Task: estimate the SevenNet-0 (machine-learned potential) result for Ge2HfN4 in Cc.
Answer: average volume per atom 12.1 Å³/atom